[r²SCAN] Ta₂Co₂Pd (space group #127): resistivity times mean free path along worst axis = 29.3 ×10⁻¹⁶ Ω m²